formula	space group	theory	⟨d⟩ from the Sr site to its 10 NNs [Å]
AuBiSe3Sr	P2_1/m	PBEsol	3.287